| compound | space group | system | method | remark | result |
|---|---|---|---|---|---|
| molybdenum mononitride | Pnma, No. 62 | solute Co atoms, Δμ_i ≤ 0 and vacancy E_f ≥ 0 as the only bounds on the rich limits, no limits from other compounds | optB86b-vdW on r²SCAN geometries | the same calculation in r2SCAN missed its lab check; the perfect host can distort, which makes this less sure; this route is in doubt | equilibrium E_a for Mo-vacancy-assisted diffusion from the ground-state site, Mo-rich 3.34 eV; activation energy for Mo-vacancy-mediated diffusion at equilibrium under N-rich conditions, referenced to the most stable site 2.27 eV |
| MoP | P-6m2 | dissolved Al, rich limits set by the pure elements or spontaneous vacancies, ignoring other compounds | r²SCAN | this method missed its lab check; this route is in doubt | equilibrium E_a for Mo-vacancy-assisted diffusion from the ground-state site, Mo-rich 7.93 eV; activation energy for Mo-vacancy-mediated diffusion at equilibrium under P-rich conditions, referenced to the most stable site 4.54 eV |